Calculated properties

compound & symmetry & case & theory & calculated widest gap in the density of states around EF [eV] & calculated energy gap between occupied and unoccupied states [eV] & total spin magnetic moment of the cell [μ_B] & maximum site-projected spin moment [μ_B] \\
\hline
potassium hexafluoroiridate(IV) & P-3m1, No. 164 & Cs incorporated on the K sublattice (CsK), substituted fraction x = 1/6 & hybrid DFT (HSE06) & 2.524 & 1.988 & 3 & 0.797 \\